Task: estimate the RPA@r2SCAN result for Nb2Mn2Ni2AlGa [P-4m2].
Answer: energy of mixing from NbMnNiAl and NbMnNiGa in the F-43m structure 13.71 meV/atom